Simulation summary

- amorphous InGaZnO4 (cooled at 3 K/ps), O atom (bonded to 1 In, 1 Ga and 1 Zn at 1.85 to 2.09 Å), defect-free, quenched sample 4: HSE06 on r2SCAN geometries (remark: such values missed their lab check; a learned potential made the glass) ¹⁷O quadrupolar coupling constant C_Q 5.61 MHz